First-principles data

Q: What does Boltzmann equation in r²SCAN+rVV10 give for SnIn2S (space group I-42d, No. 122) (remark: without scattering by electrons)?
A: The highest-to-lowest directional ratio of lattice thermal conductivity κl at room temperature obtained by solving the BTE with r2SCAN force constants is 1.07, the smallest principal value of the lattice thermal conductivity tensor at room temperature from the Boltzmann transport equation with r²SCAN is 4.13 W/(m K) and the direction-averaged lattice contribution to the thermal conductivity at room temperature from Boltzmann transport theory at the r2SCAN level is 4.32 W/(m K).